Calculated properties

H-terminated Si(100)-(2×1) (one H per dimer atom), Sb atom (in C4H12N2Sb; bonded to 2 N, and to Si of the surface) of the adsorbed product of the step Si-H* + Sb(NMe2)3 → Si-Sb(NMe2)2* + HNMe2, coverage 0.85 per nm²
functional: r²SCAN ΔSCF on r²SCAN+rVV10 geometries
remark: its lab check passed, but had no case like this; its calibration, in a metal, may not carry over; the product may have lower forms; less sure, as electrons probably drifted into a level that the hole pulls down
Sb 3d5/2 core ionization energy (relative to the vacuum level of the surface with no adsorbate, calibrated using one experimental peak): 533.30 eV

the reaction CHNH* → HCN* + H* on Al/Ru-terminated RuAl(110)
functional: harmonic transition-state theory on r²SCAN+rVV10//rev-vdW-DF2
remark: the same calculation in rev-vdW-DF2 missed its lab check on barriers; the slab's lower magnetic state isn't used
log10 of the forward rate constant in s⁻¹ at 200 °C: 1.8
log10 of the forward rate constant in s⁻¹ at 300 °C: 3.9
log10 of the forward rate constant in s⁻¹ at 400 °C: 5.3
log10 of the backward rate constant in site⁻¹ s⁻¹ at 300 °C and unit coverages: -1.6

tetragonal (P42/nmc) Hf0.5Zr0.5O2 with Ga on 12.5% of the cation sites and compensating vacancies on 3.12% of the O sites, clamped to the polar phase's (001) plane at 0% biaxial strain, in its own lowest orientation, one quasi-random Hf14Zr14Ga4O62 cell
functional: HSE06 on r²SCAN+rVV10 geometries
remark: the same calculation in r2SCAN+rVV10 missed its lab check; the tetragonal cell is distorted, and is tetragonal only on average
ΔE vs. polar Pca21 film: -16.5 meV per formula unit

bare AlN(10-10), ordered monolayer of the sulfonic acid C6H6O3S (R-SO3H → RSO3* + H*, R = phenyl, H* on a surface anion), 3.24 molecules per nm², 1 per cell
functional: r²SCAN+rVV10 on rev-vdW-DF2 geometries
remark: not checked against measurements
reaction energy per molecule relative to the uncoated surface and gas-phase molecules (negative = favorable): -5.50 eV

ethylenediamine-assisted hydrolysis of the Si–O bond in Si(OSiH3)3-OH (SiO2 cluster model) in aqueous solution, 3 further explicit waters, etchant at 1 mol/L, an alternative to the lowest path found, associative path
functional: r²SCAN-D4/SMD//B3LYP-D4
remark: this method missed its lab check
effective activation Gibbs energy at 25 °C (maximum rise above the lowest preceding minimum, reactants included): 55.6 kJ mol⁻¹

diffusion of the pair of substitutional Si and a vacancy on Ta sites along the Σ7 (21-30) twin boundary in WC-type TaN
functional: DFT-PBEsol
remark: not checked against measurements; not relaxed in its magnetic state
segregation energy relative to the same defect in bulk TaN (negative = favourable): -1.50 eV

reaction Hf(N(CH3)2)3(NH2)* → Hf(N(CH3)2)3(NH)* + H* on Hf/N-terminated HfN(100)
functional: r²SCAN+rVV10//rev-vdW-DF2
remark: this method puts whole depositions too far uphill
reaction energy for separately adsorbed reactants and products: -0.64 eV

hydroxylated (0001) surface of α-Al2O3 with a bridging OH density of 15.3 nm⁻², reaction O-AlMe(OiPr)* + H2O2 → O-Al(OMe)(OiPr)* + H2O (oxidant's insertion; following O-H* + AlMe2(OiPr) → O-AlMe(OiPr)* + CH4; the grafted Al is bonded to one O and one OH of the surface), 1.37 nm² cell
functional: r²SCAN+rVV10
remark: not checked against measurements
ΔE‡ (from the adsorbed state): 0.53 eV
transition-state energy relative to the separated reactants: -0.49 eV
E_b,rev referenced to the adsorbed products: 4.23 eV
effective energy barrier including the desorption step (largest climb from any state to any later state): 0.74 eV

H2O2-mediated cleavage of the Si-N bond of the silicon nitride cluster model SiF3-N(SiH3)2 in water, the O-O bond of H2O2 staying intact, 3 further explicit waters, etchant at 1 mol/L, associative path
functional: PBE0-D3(BJ)/SMD//B3LYP-D4
remark: this method missed its lab check
G(reactant complex) − G(separated reactants) at 25 °C: 33.4 kJ mol⁻¹
Gibbs energy of activation Δ‡G for TS1 measured from the isolated reactants (formation of the Si-O bond, 25 °C): 47.4 kJ mol⁻¹
free-energy difference at 25 °C (first intermediate, an adduct, minus separated reactants): 19.8 kJ mol⁻¹
G_rel of the 2nd TS (H transfer, 25 °C, reference: reactants at infinite separation): 54.9 kJ mol⁻¹
second-intermediate free energy referenced to the free reactants (adduct, 25 °C): 16.3 kJ mol⁻¹
TS3 free energy referenced to the free reactants (H transfer, 25 °C): 37.3 kJ mol⁻¹

rutile SnO2 in P42/mnm, Mo on Sn's site, in its lowest form at each charge
functional: DD-r²SCAN
remark: not checked against measurements
relaxation volume for q = +2, E_F at the VBM: -4.2 Å^3
ΔV_rel (q = +2, E_F = E_C): 13.0 Å^3
strain derivative of the defect formation energy, dE_f/dε, for biaxial tension in the (001) plane, q = +2, E_F at the VBM: 65 meV/%
formation energy change per unit tensile strain under [100] uniaxial stress, q = +2, E_F at the valence band maximum: 13 meV/%

hydroxylated monoclinic HfO2(001), with 7.6 bridging OH per nm², band of the bend of OH bonded to two Hf (the 2nd highest in wavenumber of 3 such; one mode per cell) at the reacting site before the step O-H* + O-HfCl3* → (O)2HfCl2* + HCl (earlier: HfCl4 binds at O-H and loses Cl as HCl; one surface proton had also moved), 1.1 nm² cell
functional: r²SCAN+rVV10
remark: such values missed their lab check in r2SCAN+rVV10
harmonic vibrational frequency: 1055 cm^-1
harmonic wavenumber with deuterium substituted for hydrogen: 768 cm^-1

the reaction Ru(CO)4* → Ru(CO)3* + CO* on Ru(0001) precovered with 9.8 H per nm², 1.02 nm² cell
functional: rev-vdW-DF2
remark: this method missed its lab check on clean surfaces' barriers; the clean surface's value is doubtful
change in transition-state energy from the clean surface, with both energies relative to the gas: 0.56 eV

Ga-Zn-O in the amorphous phase (Ga:Zn at. ratio 1:1), O atom (bonded to 2 Ga and 2 Zn; to 2 Ga and 1 Zn without the defect; 3.21 Å from the defect) at interstitial H (charge -1; as a hydroxyl; nearest metals Ga at 2.5 Å, Zn at 2.6 Å, Zn at 2.7 Å, Ga at 2.7 Å and Ga at 3.6 Å)
functional: DFT-r2SCAN
remark: such values missed their lab check; a learned potential made the glass; metals trap two of the electrons; includes a lasting rearrangement of the glass
nuclear quadrupole coupling constant C_Q of ¹⁷O: 2.53 MHz
η_Q: 0.52

amorphous Ga-Zn oxide (Ga:Zn = 5:1), H atom (neighbours Ga at 1.68 Å (which has 4 O), Ga at 1.81 Å (4 O); nearest O at 2.44 and 2.45 Å) at interstitial H (charge -1; as H on metal; nearest metals Ga at 1.7 Å, Ga at 1.8 Å, Ga at 2.8 Å, Ga at 3.0 Å and Ga at 3.6 Å)
functional: DFT-r2SCAN
remark: such values missed their lab check, which had only other elements; a learned potential made the glass; usually not the lowest form at this charge; includes a lasting rearrangement of the glass
NQCC C_Q for ²H: 0.067 MHz
η_Q: 0.14

zinc-blende GaP in F-43m, Te on P's site next to Zn on Ga's site, in its lowest form at each charge
functional: DFT-HSE06
remark: not checked against measurements
lowest eigenvalue of the elastic dipole tensor in charge state 0 (positive for lattice expansion): 7.3 eV
intermediate eigenvalue of the elastic dipole tensor in charge state 0 (positive for lattice expansion): 8.2 eV
highest principal component of the elastic dipole tensor, P_max (charge state 0, positive for expansion of the host): 8.2 eV

O2Si in P4_12_12, No. 92, α-cristobalite structure, in tension along [110], other stresses relaxed
functional: DFT-r2SCAN
remark: not checked against measurements; the structure may change to another form before the highest stress; in r2SCAN an instability sets in before the peak; the crystal gives way abruptly
engineering strain corresponding to the ideal tensile strength: 53.8 %

luzonite AlAs4Ga3 in P-43m, No. 215, Zn at an interstitial site, an ordered alloy
functional: DFT-HSE06
remark: the guest may have taken a host atom's site
minimum Zn–As interatomic distance in charge state 0: 2.35 Å

Rh(hfac)(CO)2 adsorbed on Rh(211) precovered with 1.1 hfac per nm², 1.78 nm² cell, hfac: hexafluoroacetylacetonate
functional: RPBE//rev-vdW-DF2
remark: the same calculation in rev-vdW-DF2 missed its lab check on clean surfaces
binding energy to the surface (negative if bound): 0.66 eV

monoclinic O2Zr in P2_1/c, No. 14, substitutional Mg on the Zr site adjacent to substitutional Cl on the O site, charge 0, spin 1/2, on the O site with 3 Zr at a mean 2.09 Å, about C1 symmetry, nucleus: Zr with 7 O at 2.09 to 2.21 Å and 1 Cl at 3.26 Å, 2.14 Å from the atom with the most spin
functional: PBEsol on HSE06 geometries
remark: this charge is never the stable one; the isotropic part lacks core polarization
⁹¹Zr dipolar hyperfine term T (A∥ = a_iso + 2T): -0.47 MHz

InGaZnO4 (amorphous, quench rate = 3 K/ps), O atom (bonded to 4 In; 2.98 Å from the defect) at an O vacancy holding one H (charge -1; as H on metal; the missing O was bonded to 2 In and 1 Zn; nearest metals In at 1.8 Å, In at 1.9 Å, Zn at 2.2 Å, Ga at 3.3 Å and Zn at 3.5 Å)
functional: DFT-r2SCAN
remark: such values missed their lab check; a learned potential made the glass; it may ionize in a larger cell; metals trap two of the electrons, and in HSE06 such forms are almost never as stable as charge +1
nuclear quadrupole coupling constant C_Q of ¹⁷O: 3.13 MHz
η_Q: 0.47

Hf(NEtMe)4 adsorbed on Ge(100)-(2×1), with one OH and one H on each dimer, and every OH on the same side of the row, coverage 0.39 per nm², reacted: HfC12H33N4 (with H from the surface, on O)
functional: HSE06-D3//r²SCAN+rVV10
remark: not checked against measurements; other products may be lower
energy of reactive adsorption from the gas phase, negative for exothermic adsorption: -2.48 eV

reaction Ni(Cp)* → Ni* + (Cp)* on Ni/Si-terminated NiSi(010) (axes b < a < c)
functional: r²SCAN+rVV10//rev-vdW-DF2
remark: the same calculation in rev-vdW-DF2 missed its lab check
activation energy (E_a) relative to the adsorbed reactant state: 0.82 eV

amorphous In-Zn oxide (In:Zn = 1:1), H atom (neighbours In at 1.91 Å (which has 5 O), In at 1.99 Å (5 O); nearest O at 2.70 and 2.75 Å) at an O vacancy holding two H (charge +2; as one H on metal and a hydroxyl; the missing O was bonded to 3 In; nearest metals In at 1.9 Å, In at 2.3 Å, In at 2.7 Å, Zn at 3.3 Å and Zn at 3.4 Å)
functional: LAK on r²SCAN geometries
remark: such values missed their lab check, which had only other elements; a learned potential made the glass; includes a lasting rearrangement of the glass
NQCC C_Q for ²H: 0.062 MHz
η_Q: 0.06

In-Ga-O in the amorphous phase (In:Ga at. ratio 1:5), O atom (bonded to 3 Ga; 2.81 Å from the defect) at an O vacancy holding one H (charge +1; as H on metal; the missing O was bonded to 3 Ga; nearest metals Ga at 1.7 Å, Ga at 2.1 Å, Ga at 2.2 Å, Ga at 3.4 Å and Ga at 3.6 Å)
functional: LAK on r²SCAN geometries
remark: such values missed their lab check; a learned potential made the glass; the structure isn't a minimum in HSE06
nuclear quadrupole coupling constant C_Q of ¹⁷O: 6.59 MHz

single Al atom adsorbed at the B step edge (triangular microfacet) of Zn(0001)
functional: transition-state theory on RPBE with r²SCAN+rVV10's prefactor
remark: the same calculation in r2SCAN+rVV10 missed its lab check on barriers; the adatom is metastable, as it's lower once it enters or rearranges the surface; probably depends on the cell's size; the prefactor is assumed, and may be tenfold off; only a scale, as the barrier is under 3 kT
single-path rate of terrace migration by hopping at 250 °C: 3.9e+11 s⁻¹
single-path rate of terrace migration by hopping at 400 °C: 6.6e+11 s⁻¹

AsGa, Ga antisite on the As site adjacent to an As antisite on the Ga site, charge -1, spin 1/2, about C3v symmetry, nucleus: As with 3 Ga at 2.46 Å and 1 As at 2.52 Å, with the most spin, mean of 3 alike
functional: DD-PBE0 on HSE06 geometries
remark: this charge is never the stable one; the isotropic part lacks core polarization
A_iso(⁷⁵As): 236 MHz
axial hyperfine interaction parameter b for ⁷⁵As (where A∥ = a + 2b): 40.4 MHz

W on Ga's site with added H near the interface of amorphous SiO2 on amorphous InGaZnO4, 2.7 Å into the amorphous InGaZnO4 from interface 1
functional: HISS
remark: one site in one model; one charge is only metastable; the glass itself may hold the carrier; the passivant doesn't stay bonded at the defect; includes a wider rearrangement of the stack; an unsure charge correction; not checked against measurements
E_t − E_v (+4/+2), a-InGaZnO4: 3.82 eV

amorphous oxide with a metal composition of In:Ga:Zn = 1:1:4, Ga atom (bonded to 4 O; 3.15 Å from the defect) at interstitial H (charge -1; as H on metal; nearest metals Zn at 1.6 Å, Zn at 1.8 Å, Zn at 2.7 Å, Zn at 3.0 Å and Ga at 3.1 Å)
functional: HSE06 on r²SCAN geometries
remark: such values missed their lab check; a learned potential made the glass; usually not the lowest form at this charge
⁷¹Ga C_Q: -11.1 MHz

an Al dangling bond (backed by three N) with Mg in place of the Al near the interface of Si3N4 on the polar faces of Al0.25Ga0.75N, 0.7 Å into the Al0.25Ga0.75N from interface 1, the metal face, (0001), of Al0.25Ga0.75N against Si3N4
functional: DFT-HSE06
remark: one site in one model
net spin magnetic moment in charge state -1: 1 Bohr magnetons
closest-neighbor bond length of the Mg atom, to N, charge state -1: 2.042 Å
IAO charge of the Mg atom, charge state -1: 1.44 e
highest Hirshfeld atomic spin density, on Mg, q = -1: 0.23 Bohr magnetons

reaction Ir(EtCp)(chd)* → Ir(chd)* + (EtCp)* on Ir(211) precovered with 1.6 (EtCp) per nm², 1.82 nm² cell, chd: 1,3-cyclohexadiene
functional: harmonic transition-state theory on rev-vdW-DF2
remark: this method missed its lab check on clean surfaces' barriers; an adsorbate's ring lies on the surface, and has nearly left its metal; the barrier may be far too high, as the path may not begin at the reactant's lowest pose; may be too fast, as any rise to the separated fragments isn't counted
log10 of the forward rate constant in s⁻¹ at 200 °C: 3.9
log10 of the forward rate constant in s⁻¹ at 300 °C: 5.6
log10 of the forward rate constant in s⁻¹ at 400 °C: 6.8

MoO2Br* → MoOBr* + O* on the Si-terminated Mo5Si3(110) surface
functional: r²SCAN+rVV10//rev-vdW-DF2
remark: this method puts whole depositions too far uphill
reaction energy for separately adsorbed reactants and products: -0.42 eV

Ge dangling bond back-bonded to two Ge and one O near the Al2O3/Ge(001) interface, 0.3 Å into the Ge from interface 2, the lower (001) face of Ge against Al2O3, total charge 0, reaction: Ge• + NH3 → Ge-NH2 + H
functional: DFT-r2SCAN
remark: one path at one site in one model; the bonds that change differ from those named; the released atom ends up bonded, not free; only H's modes are counted, with one too many at the saddle; not checked against measurements
vibrational zero-point term in the forward activation barrier for ¹H: -0.038 eV
zero-point vibrational energy (ZPVE) correction to the forward barrier height, deuterium case: -0.027 eV
zero-point energy correction to the reverse barrier for hydrogen: -0.003 eV
zero-point shift of the backward barrier, ²H: -0.002 eV
ZPE correction to ΔE_rxn with ordinary hydrogen (protium): -0.035 eV
ZPE correction to the reaction energy (D): -0.025 eV